Computed values

At the r2SCAN+rVV10 level, CaMgBi (Pnma) shows an atomic volume of 28.5 Å³ per atom.
According to r²SCAN, the (11-2) surface of FeCo4Ga (C2/m) has an electron work function of 4.73 eV.
According to a model fitted to full electron-phonon transport (PBEsol, on bands fitted to HSE06's), CuPt-ordered GaAs<sub>0.5</sub>P<sub>0.5</sub> (R3m, #160) (remark: not converged) has a maximum n-type power factor (direction-averaged, from a model fitted to full matrix elements) of 16 μW/(cm K²).
At the r²SCAN level, Ca3Ni6RuB2 (Cm) shows an E<sub>form</sub> of -0.27 eV/atom.